DFT results

Crystal, Space group, Method, V/N [A^3/atom]
Pb2Ge, Fm-3m, r²SCAN, 30.5